{"compound": "Cs2AgCuBr5Cl", "space_group": "I4mm", "method": "DFT-r2SCAN", "atomic volume [Å³ per atom]": 31}
{"compound": "Sc2ZrO", "space_group": "P6_3/mmc, No. 194", "system": "(10-10)-oriented surface, 10.9-Å-thick slab", "method": "DFT-PBEsol", "electronic density of states near the Fermi level (within about 0.2 eV) [states/eV per atom]": 0.975}
{"compound": "W2MoGe3Si3", "space_group": "Cm, No. 8", "system": "neutral germanium vacancy (V(Ge)) (next to 2 Ge, 2 Mo, 3 Si and 3 W), 27-site supercell, all Δμ = 0 relative to the elemental phases", "method": "DFT-PBEsol", "formation energy E_f [eV]": 2.1}
{"compound": "Ta2TiK3O9", "space_group": "P-3m1, No. 164", "system": "neutral Ti antisite on the K site (site 1 of 2), simulation box of 30 atoms", "method": "DFT-PBEsol", "electronic density of states near the Fermi level (within about 0.4 eV) [states/eV per atom]": 0.235}